We ran r2SCAN on dimagnesium silicate in Pmma, #51 and found that its density is 3.37 g/cm³, its energy above competing phases is 77 meV/atom and its cohesive energy is 5.78 eV/atom. In experiments on Mg2SiO4 (orthorhombic, Pnma), the density is 3.21 g/cm³ (298 K).
We ran r2SCAN+rVV10 on NaC4 in P-3m1, #164 and found that its density is 1.43 g/cm³, its energy above competing phases is 43 meV/atom, its cohesive energy is 6.35 eV/atom and its states at Fermi level is 0.22 per eV per atom.
We ran PBE on Eu(OH)Cl in P63mc, #186 and found that its density is 4.59 g/cm³, its energy above competing phases is -23 meV/atom and its cohesive energy is 4.27 eV/atom.
We ran PBE on Y3MgH4 in P-3m1, #164 and found that its density is 3.74 g/cm³, its energy above competing phases is 60 meV/atom, its cohesive energy is 3.39 eV/atom and its states at Fermi level is 0.30 per eV per atom.
When Mn3B in R-3m, #166 is calculated with r2SCAN, the density is 3.99 g/cm³, the energy above competing phases is 667 meV/atom, the cohesive energy is 3.54 eV/atom and the states at Fermi level is 0.40 per eV per atom.
We ran r2SCAN on HfAl2 in P6/mmm, #191 and found that its density is 7.39 g/cm³, its cohesive energy is 4.90 eV/atom and its states at Fermi level is 0.39 per eV per atom. Experimentally, HfAl2 (P63/mmc) has a density of 7.532 g/cm³ (X-ray).
We ran r2SCAN on PbAc2MgO6 in P21/c, #14 and found that its density is 9.08 g/cm³, its energy above competing phases is -6 meV/atom and its cohesive energy is 5.63 eV/atom.
We ran r2SCAN+rVV10 on 2H-LiNbSe2 and found that its density is 5.95 g/cm³ and its cohesive energy is 4.70 eV/atom.
When Na2TcO3 in C2/m, #12 is calculated with r2SCAN, the density is 4.70 g/cm³, the energy above competing phases is -80 meV/atom and the cohesive energy is 4.64 eV/atom.
We ran r2SCAN on YBiF6 in P-6 and found that its density is 6.01 g/cm³, its energy above competing phases is 27 meV/atom and its cohesive energy is 4.98 eV/atom.
We ran r2SCAN on Ta2CoBe3 in P63/mmc and found that its density is 10.61 g/cm³, its cohesive energy is 5.57 eV/atom and its states at Fermi level is 0.56 per eV per atom.
We ran r2SCAN+U on Cr3V3O10 in P-1 and found that its density is 4.83 g/cm³.
When CsKPt2Te4 in Cm, #8 is calculated with PBE, the density is 6.15 g/cm³, the energy above competing phases is 69 meV/atom and the cohesive energy is 3.40 eV/atom.
When Gd5Rh3 in P63/mcm, #193 is calculated with r2SCAN, the density is 9.54 g/cm³, the energy above competing phases is 20 meV/atom, the cohesive energy is 5.19 eV/atom and the states at Fermi level is 0.59 per eV per atom.
We ran r2SCAN on Fe5Co7Si8 in P2/m, #10 and found that its density is 7.19 g/cm³, its energy above competing phases is 52 meV/atom, its cohesive energy is 5.04 eV/atom and its states at Fermi level is 0.20 per eV per atom.
We ran r2SCAN on NaAu2Sn2 in I4/mmm, #139 and found that its density is 8.65 g/cm³, its cohesive energy is 3.07 eV/atom and its states at Fermi level is 0.39 per eV per atom.